LiCd3Ti4Al4Ga4 (Fmm2, No. 42) | HISS | volume per atom 16.2 A^3/atom
Ba3SrPt3 (R-3), neutral Ba vacancy, 28-atom cell, from the pure elements | r2SCAN meta-GGA | formation energy 2.30 eV
Pb2CdTe3 (lead cadmium telluride) (Immm, No. 71), (001)-oriented surface, 19.9 Å film | r2SCAN meta-GGA | γ_surf 0.36 J/m2
RbScGeCl6 (P312, No. 149), (11-20)-oriented surface, 13.3 Å film | DFT (PBEsol) | electron affinity χ 3.37 eV
Ti5WGe2Si2 (Cmmm), (100) surface, 7.1 Å film | r²SCAN+SOC | N(E) within ~0.2 eV of EF 0.855 states/eV per atom
MnAl2Ge (manganese aluminum germanide) (Cmcm, No. 63), (001)-oriented surface, 3.9 Å film | HSE12 | net spin moment 0.83 μB per atom
intermetallic La3Pt2NiSn3 (P-62m, No. 189), (10-10)-oriented surface, 19.7 Å film | DFT (PBEsol) | γ_surf 1.19 J/m2
intermetallic MnNiCu2 (I4/mmm, No. 139), (100)-oriented surface, 5.3 Å film | DFT (PBEsol) | N(E) within ~0.2 eV of EF 0.758 states/eV per atom | near-EF spin polarization -25.49 % | highest spin moment of any atom 3.906 μB
Au4Cu (I4/mmm), (101) surface, 11.3 Å film | r2SCAN meta-GGA | γ_surf 1.18 J/m2; vs lab value: Cu0.2Au0.8 (alloy): mean surface energy 1.14 J/m² (1123 K)
intermetallic Mg4Rh3Cu (I4/mmm, No. 139), (100)-oriented surface, 4.4 Å film | HSE06 hybrid DFT | N(E) within ~0.2 eV of EF 0.348 states/eV per atom
MoSSe (Pmmn, No. 59), two-dimensional structure, 4 layers | DFT-LDA | ionization energy 5.47 eV
CaCu3Si3GeO12 (R-3, No. 148) | DFT-LDA | conduction-band effective mass 4.50 mₑ
intermetallic BaPt2InSn (P21/m, No. 11) | DFT (PBEsol) (remark: without LO-TO splitting) | highest optical phonon frequency at Γ 177 cm^-1
BaTiO3 (C2/m), (001) surface, 18.1 Å film | MACE-MPA-0 (machine-learned potential) | γ_surf 0.71 J/m2
Zr3GeSi (C2/m, No. 12), neutral Zr vacancy (VZr) (next to 2 Ge and 2 Si), 30-atom cell | rev-vdW-DF2 | N(E) within ~0.4 eV of EF 0.690 states/eV per atom
CaAgGe2 (calcium silver germanide) (Pnma, No. 62), (110)-oriented surface, 9.2 Å film | MACE-MPA-0 (machine-learned potential) | γ_surf 0.72 J/m2